Computed values

m-HfO2(-111) fluorinated to 18.3 F atoms/nm², one impact of a neutral 50 eV Ar atom, normal incidence, aimed 0.1 Å from the highest Hf atom, on a line passing 0.54 Å from an F 1.8 Å above the top and 0.10 Å from an Hf at the top, slab at 0 K, depths below the host's highest atom, negative above it; r2SCAN molecular dynamics (remark: the total energy wasn't well conserved; one trajectory, not a mean); kinetic energy of the substrate at t = 0.8 fs: 0.00 eV; kinetic energy of the substrate at t = 5 fs: 0.00 eV; kinetic energy of the substrate at t = 9.2 fs: 0.04 eV; kinetic energy of the substrate at t = 13.7 fs: 2.13 eV; kinetic energy of the substrate at t = 16.8 fs: 10.06 eV; kinetic energy of the substrate at t = 20.1 fs: 22.35 eV